compound, symmetry, system, functional, remark, result
AlAs2In2P, P3m1, -, optB88-vdW, doubtful: it includes the strain energy of another functional's geometry, enthalpy of formation -0.3 eV/atom
Fe2NiW, P4/mmm, "(001) in-plane biaxial strain of +1.6%, no out-of-plane cell relaxation", DFT (PBEsol), -, mean in-plane normal stress in the tension-positive convention 9.042 GPa